Computed values

Compound  Symmetry  System  Functional  Solution energy of Y on the Hf site [eV]  Hf-site substitutional solution enthalpy of Y at solute saturation [eV]  Change in supercell volume on replacing one hafnium atom with yttrium [Å³]  Binding energy between a vacancy and substitutional yttrium on the hafnium site [eV]
FeB-type HfSi  Pnma  dilute Y solute  r²SCAN  -1.20  0.60  7.9  0.06